Calculated properties

| formula | symmetry | system | method | remark | magnetic moment per atom [Bohr magnetons per atom] | measured |
|---|---|---|---|---|---|---|
| bcc Fe | Im-3m | -3% biaxial strain in the (001) plane | PBEsol | - | 2.13 | unstrained Fe (Im-3m): saturation moment per atom = 2.22 μB (bulk) |
| InCo8O13 | R-3, rhombohedral | - | r²SCAN | - | 0.95 | - |
| CrHfC2 | R-3m, rhombohedral | - | PBE | - | 0.39 | - |
| ordered Ba0.5Ca0.5MnBi2 | P4mm, tetragonal | -2% (100) biaxial strain | PBE | not the ground state | 0.98 | - |
| ordered VSSe0.5Te0.5 | - | isolated sheet | RPBE | - | 0.29 | - |
| La2Co2O3Se2 | I4/mmm | spins ferromagnetic | PBEsol | - | 0.62 | - |
| Pb2TiVS6 | Pmm2 | - | LDA | - | 0.09 | - |
| MoNbO5 | Amm2, orthorhombic | - | r²SCAN | - | 0.13 | - |
| Cr2VCa4O10 | Cm, monoclinic | - | r²SCAN | - | 0.29 | - |
| Ni9PtFeMn | P4mm, tetragonal | +2% (110) biaxial strain | r²SCAN | - | 1.15 | - |
| VTiO4 | I-4m2, tetragonal | +1.5% (001) biaxial strain | LDA | - | 0.14 | - |
| alpha-MnTe | P63/mmc, hexagonal | FM | r²SCAN | - | 2.23 | - |
| ScGdO3 | P3m1 | - | LDA (VWN) | - | 1.40 | - |
| Ni2CuCa2O5 | Cmmm, orthorhombic | - | PBE+U | - | 0.00 | - |
| P2MnFeO6 | R3m | - | revPBE | - | 0.10 | - |
| ZnPdMn2 | P4/mmm, tetragonal | -0.5% (001) biaxial strain | PBE | - | 0.00 | - |
| CuNi4Co3 | P3m1, trigonal | -2% (10-10) biaxial strain | PBEsol | - | 0.93 | - |
| Ni3PtCo2Fe6 | Pm, monoclinic | +2.4% (001) biaxial strain | PBE | - | 1.78 | - |
| K10EuSn12 | I-43m | - | PBE+U | - | 0.30 | - |
| Pt2Co3Fe5 | P4/mmm, tetragonal | - | r²SCAN | - | 2.11 | - |
| SnGeRhVTe6 | - | isolated sheet, in-plane strain: +4.8%, biaxial | HSE06 | - | 0.20 | - |
| SnFe5La3O14 | P321, trigonal | - | r²SCAN | - | 0.22 | - |
| Ni9Pt2Fe | Cmmm, orthorhombic | - | LAK | - | 0.95 | - |
| PdPtFe2 | Pmm2, orthorhombic | - | r²SCAN | - | 1.71 | - |
| Pt2CuMn7O12 | C2, monoclinic | - | PBE+U | - | 0.27 | - |
| FeRb3O3 | C2/m, monoclinic | - | r²SCAN | - | 0.00 | - |
| Sr2TiRuO6 | P4/mbm | +1% biaxial strain in the (001) plane | PBE | - | 0.18 | - |
| Al4Ni3Co | Im-3m, cubic | - | LDA | - | 0.00 | - |
| Ni6PtFe | P4/mmm, tetragonal | +1% equibiaxial strain in (110), other strain components zero | PBEsol | - | 0.86 | - |
| Cr3Fe2Sr5O14 | P-3m1, trigonal | - | PBE+U | - | 0.17 | - |
| MnFe2 | P-3m1, trigonal | - | PBEsol | not the ground state | 0.41 | - |
| MnHgSe2 | R3m, rhombohedral | - | WC | - | 1.25 | - |